Within r2SCAN meta-GGA, an O monovacancy close to the am-Al2O3/beta-Ga2O3(-201) heterointerface (1.4 Å into the amorphous Al2O3 from interface 1) (remark: one site in one model; a metastable level in HSE06; the same calculation in HSE06 missed its lab check) is found to have a thermodynamic transition level ε(+1/0) relative to the β-Ga2O3 VBM of 2.69 eV.